Y12Co6Pb (Im-3) was studied in r²SCAN, where its heat of formation equals -0.18 eV atom⁻¹.